At the r2SCAN+rVV10 level, Ga2CrTe4 in P-3m1 shows a mass per unit volume of 5.65 g/cm3, an E_coh per atom of 3.21 eV/atom and a total density of states (TDOS) at EF of 0.35 per eV per atom.